[DFT-r2SCAN] Hf2GaAl (P21/m): modulus of elasticity in shear = 75.9 GPa, Young's modulus E = 190 GPa, Poisson ratio (ν) = 0.25, mass density = 10.2 g cm⁻³, bulk modulus −V(∂P/∂V) = 127 GPa, AU = 1.2
[DFT-r2SCAN] IrSbSe (P2_1/c, no. 14): modulus of elasticity in shear = 79.7 GPa, Young's modulus E = 200 GPa, Poisson ratio (ν) = 0.26, mass density = 10.4 g cm⁻³, bulk modulus −V(∂P/∂V) = 136 GPa, AU = 0.41 [experimental value: IrSbSe (pyrite type, P213): density 11.04 g/cm³ (298 K, ordered, X-ray density)]
[DFT-r2SCAN] Ca2In (Pnma, no. 62): modulus of elasticity in shear = 17.8 GPa, Young's modulus E = 44.5 GPa, Poisson ratio (ν) = 0.25, mass density = 3.36 g cm⁻³, bulk modulus −V(∂P/∂V) = 29.0 GPa, AU = 0.54
[DFT-r2SCAN] MgAg2Zn (I-4m2, no. 119): modulus of elasticity in shear = 26.8 GPa, Young's modulus E = 72.9 GPa, Poisson ratio (ν) = 0.36, mass density = 7.62 g cm⁻³, bulk modulus −V(∂P/∂V) = 85.9 GPa, AU = 10
[DFT-r2SCAN] Ta3Cu2N (P4132): modulus of elasticity in shear = 118 GPa, Young's modulus E = 303 GPa, Poisson ratio (ν) = 0.29, mass density = 14 g cm⁻³, bulk modulus −V(∂P/∂V) = 237 GPa, AU = 0.06
[DFT-r2SCAN] CeCuOTe (P2_1/m, no. 11): modulus of elasticity in shear = 30.1 GPa, Young's modulus E = 79.3 GPa, Poisson ratio (ν) = 0.32, mass density = 7.20 g cm⁻³, bulk modulus −V(∂P/∂V) = 70.1 GPa, AU = 0.83
[DFT-r2SCAN] Zr13Zn2 (P-1, no. 2): modulus of elasticity in shear = 39.5 GPa, Young's modulus E = 104 GPa, Poisson ratio (ν) = 0.32, mass density = 6.61 g cm⁻³, bulk modulus −V(∂P/∂V) = 96.6 GPa, AU = 0.31
[DFT-r2SCAN] Cu2GaAlSe4 (I-42m, no. 121): modulus of elasticity in shear = 31.3 GPa, Young's modulus E = 81.9 GPa, Poisson ratio (ν) = 0.31, mass density = 5.17 g cm⁻³, bulk modulus −V(∂P/∂V) = 71.6 GPa, AU = 0.81